Computed values

[r2SCAN] In4AlGa3O12 in R3: hole eff. mass (directional harmonic avg.) = 3.103 m0
[r2SCAN] RuIrO4 in P-421m, no. 113, aluminum substituting for ruthenium, 1 of 4 replaced: density of states within about 0.4 eV of the Fermi energy = 0.447 states/eV per atom
[SCAN] TiO2(B) in C2/m, (100) surface, 11.7 Å film (remark: doubtful: it includes the strain energy of another functional's geometry): surface energy σ = 0.91 J/m2; vs experimental value: TiO2 (rutile, P42/mnm): mean surface energy = 2.2 J/m² (calorimetry)
[PET-OMAD-S (machine-learned potential)] Ga2AlPAs2(11-20) in P3m1, no. 156, 5.9 Å thick film: surface energy σ = 0.78 J/m2
[HSE06@PBE] Al4Te2SeS, atomically thin sheet (remark: doubtful): electron affinity (EA) = 3.47 eV
[rVV10] Ge4SOSeTe in Pm, no. 6: ω_max(Γ) of the simulation cell = 466.2 cm⁻¹
[LDA] Mo2P2O(0001) in R-3m, no. 166, 6.2 Å thick film: density of states within about 0.2 eV of the Fermi energy = 0.960 states/eV per atom
[PBE0] Ge2Si5C in I-4, Mg substituting for Si (next to 4 Si), 1 in 20 (remark: doubtful: a missing or small moment may come from starting with too little spin, or none): total magnetization of the cell = 0.000 μ_B, largest local magnetic moment (spin contribution) = 0.000 μ_B
[PBEsol] CuSe2 in Pa-3, Co substituting for Cu, 1 in 8: substitution energy E_sub = -0.90 eV
[PBE] LaNi2B2C in I4/mmm, no. 139: heat of formation = -0.47 eV per atom
[PW91] Pb4SiGe(101) in P4/mmm, no. 123, 4.1 Å thick film (remark: doubtful): density of states within about 0.2 eV of the Fermi energy = 0.411 states/eV per atom
[PBE] TaNbO5 in Pm, no. 6, neutral hydrogen in an interstitial position, 28-atom supercell: largest host-atom relaxation distance = 0.036 Å
[r2SCAN] CaMgHf2P4 in P4/mmm, no. 123, neutral magnesium-on-hafnium antisite, 64-atom supercell: density of states within about 0.4 eV of the Fermi energy = 0.251 states/eV per atom
[LDA] SmTe(10-10) in P63/mmc, no. 194, 7.6 Å thick film: density of states within about 0.2 eV of the Fermi energy = 5.175 states/eV per atom, spin polarisation near the Fermi level = 99.30 %, largest local magnetic moment (spin contribution) = 5.609 μ_B
[PBE] GeSiO4(110) in I41md, no. 109, 4.4 Å thick film: electron affinity (EA) = 5.60 eV
[rev-vdW-DF2] MnBi2P2I2 in R-3m, sheet, 1 layer: largest local magnetic moment (spin contribution) = 4.070 μ_B
[SevenNet-l3i5 (machine-learned potential)] WMoSi4(010) in Cmmm, no. 65, 7.8 Å thick film: surface energy σ = 1.75 J/m2
[rev-vdW-DF2] TlInAl2Br8 in P-1, no. 2 (remark: doubtful): electron band mass = 0.77 m0
[rev-vdW-DF2] Bi2Sb4Se2Te7 in P1, Hf substituting for Bi (next to 2 Se and 4 Te), 1 in 4 (remark: doubtful: it includes the strain energy of another functional's geometry): substitution energy E_sub = -1.45 eV
[PET-OMat-S (machine-learned potential)] MnSnSb2O8 in C2/m, no. 12: average volume per atom = 14.9 Å^3/atom
[PET-OMAD-S (machine-learned potential)] Ta5WC6 in Cmmm, no. 65: heat of formation = -0.54 eV per atom
[PBE] beta-MoGe2(110) in I4/mmm, no. 139, 7.1 Å thick film: average nearest-neighbor distance ⟨d_NN⟩ = 2.609 Å, film thickness t from the outermost nuclear positions = 4.875 Å, minimum nearest-neighbour distance = 2.566 Å
[LDA] CoAl in C2/m, no. 12: total magnetic moment per atom = 0.16 Bohr magnetons per atom
[r2SCAN] In3PAs2(010) in Imm2, no. 44, 19.0 Å thick film (remark: doubtful: it includes the strain energy of another functional's geometry): surface energy σ = 0.57 J/m2
[PBE] Li2AgSb in Cmcm, no. 63: cell length a = 8.096 Å, b lattice parameter = 7.389 Å, length of lattice vector c = 5.545 Å
[PBE] MgPdPt2N3F3 in Pm, no. 6: D_calc = 7.486 g/cc, average nearest-neighbor distance ⟨d_NN⟩ = 1.941 Å, cell length a = 6.276 Å, b lattice parameter = 3.070 Å, length of lattice vector c = 7.628 Å, conventional unit-cell parameter β = 110.7 °
[HSE06@PBE] HfZrO4 in Pmmn, no. 59: calculated band gap E_g = 6.21 eV
[r2SCAN] Hf2CN in C2/m, neutral C vacancy, 32-atom cell: density of states within about 0.4 eV of the Fermi energy = 0.229 states/eV per atom
[GW (G0W0 from PBE)] Hf3ZrO8 in I-42m, no. 121: calculated band gap E_g = 6.03 eV
[PBE] Na3ClI2 in P-3m1, no. 164, neutral sodium-site vacancy (next to 3 Cl and 3 I), 24-atom supercell: mean outward NN displacement Δr around the defect = 0.078 Å, largest host-atom relaxation distance = 0.232 Å
[PBEsol] TiNbO4, (100)-oriented slab, thickness ≈ 10 Å, indexed as {110} in the underlying tetragonal cell, Se substituted for the outermost O: average nearest-neighbor distance ⟨d_NN⟩ = 2.024 Å, thickness d from the bottommost to the topmost atom = 10.88 Å, nearest-neighbor distance between a substituted site and the rest of the film = 2.511 Å
[PBE+D3(BJ)] BiNbTe3Se in Pmn21, no. 31: average nearest-neighbor distance for selenium atoms = 2.610 Å